Simulation summary

## trigonal CsPaPt₂Sb₂ (space group P-3m1)
r2SCAN+rVV10 results
avg. Bader charge (Cs): 0.71 e
avg. Bader charge (Pa): 1.96 e
avg. Bader charge (Pt): -1.25 e
avg. Bader charge (Sb): -0.09 e